Simulation summary

β-SnSe was studied in r2SCAN+rVV10, where its magnetic moment per atom equals 0.00 Bohr magnetons per atom. Within DFT-PBEsol, LuAgCdSe$_{3}$ in #44 is found to have a magnetic moment per atom of 0.00 Bohr magnetons per atom. NaOCN in #160 was studied in hybrid DFT (HSE06), where its magnetic moment per atom equals 0.00 Bohr magnetons per atom. Hg3OCl in P-1 was studied in r2SCAN+rVV10, where its magnetic moment per atom equals 0.00 Bohr magnetons per atom. Within DFT (r2SCAN), Sm$_{3}$Ga$_{5}$TiO$_{14}$ in #143 (remark: 4f moments left out) is found to have a magnetic moment per atom of 0.00 Bohr magnetons per atom. Within DFT (r2SCAN), Sr$_{2}$CoH$_{4}$ in #139 is found to have a magnetic moment per atom of 0.00 Bohr magnetons per atom. Within DFT (r2SCAN), KN$_{3}$ in #166 is found to have a magnetic moment per atom of 0.00 Bohr magnetons per atom. Within DFT (r2SCAN), Mg$_{2}$IrB$_{2}$ in #71 (remark: the magnetic order is undecided) is found to have a magnetic moment per atom of 0.07 Bohr magnetons per atom. Within r2SCAN+rVV10, Cs3Sb2I6Cl3 in P3m1 is found to have a magnetic moment per atom of 0.00 Bohr magnetons per atom. Within DFT (r2SCAN), SrYCuAs$_{2}$ in #160 is found to have a magnetic moment per atom of 0.00 Bohr magnetons per atom. Pd$_{2}$OCl$_{2}$ in #141 was studied in DFT (r2SCAN), where its magnetic moment per atom equals 0.00 Bohr magnetons per atom. SmTm in #227 was studied in DFT (r2SCAN) (remark: 4f moments left out), where its magnetic moment per atom equals 0.00 Bohr magnetons per atom. Within DFT (r2SCAN), FeAsSe in P21/c is found to have a magnetic moment per atom of 0.00 Bohr magnetons per atom. Within DFT-PBEsol, TlNi$_{2}$RhS$_{4}$ in #42 (remark: the magnetic order is undecided) is found to have a magnetic moment per atom of 0.00 Bohr magnetons per atom. CsCl-type LuCd in Pm-3m was studied in DFT (r2SCAN), where its magnetic moment per atom equals 0.00 Bohr magnetons per atom. KZn₄SnAs₂ (potassium zinc tin arsenide) in No. 166 was studied in DFT (r2SCAN), where its magnetic moment per atom equals 0.00 Bohr magnetons per atom. LiMg$_{4}$In in #65 was studied in DFT (r2SCAN), where its magnetic moment per atom equals 0.00 Bohr magnetons per atom. Ca3Y2Ti3O12 in Ia-3d was studied in DFT (r2SCAN), where its magnetic moment per atom equals 0.00 Bohr magnetons per atom. Within DFT (r2SCAN), Mg$_{3}$TiC in #123 is found to have a magnetic moment per atom of 0.00 Bohr magnetons per atom. Within DFT (r2SCAN), DyRhBi in #189 (remark: 4f moments left out) is found to have a magnetic moment per atom of 0.00 Bohr magnetons per atom. Cs$_{2}$PdSn$_{6}$ in #189 was studied in r2SCAN+rVV10, where its magnetic moment per atom equals 0.00 Bohr magnetons per atom. Ba2PtBi2 in Imm2 was studied in DFT-PBE, where its magnetic moment per atom equals 0.00 Bohr magnetons per atom. Within DFT-PBE, B2 MgAg in Pm-3m is found to have a magnetic moment per atom of 0.00 Bohr magnetons per atom. Within DFT (r2SCAN), NaAgSe in #62 is found to have a magnetic moment per atom of 0.00 Bohr magnetons per atom. Within r2SCAN+rVV10, TlBiS$_{2}$ in #129 is found to have a magnetic moment per atom of 0.00 Bohr magnetons per atom. K$_{2}$W$_{3}$O$_{9}$(TeO$_{3}$) in #14 was studied in DFT (r2SCAN), where its magnetic moment per atom equals 0.00 Bohr magnetons per atom. PdSbPo in #198 was studied in DFT (r2SCAN), where its magnetic moment per atom equals 0.00 Bohr magnetons per atom. Within DFT (r2SCAN), ScPdH in #123 is found to have a magnetic moment per atom of 0.00 Bohr magnetons per atom. BaMg3In in I4mm was studied in DFT (r2SCAN), where its magnetic moment per atom equals 0.00 Bohr magnetons per atom. Within DFT (r2SCAN), Ba$_{2}$YVO$_{6}$ in #38 is found to have a magnetic moment per atom of 0.00 Bohr magnetons per atom. Mg₂CdMoO₆ (magnesium cadmium molybdenum oxide) in No. 146 was studied in BEEF-vdW, where its magnetic moment per atom equals 0.00 Bohr magnetons per atom. Within r2SCAN+rVV10, Pb$_{3}$GeS$_{4}$ in #198 is found to have a magnetic moment per atom of 0.00 Bohr magnetons per atom.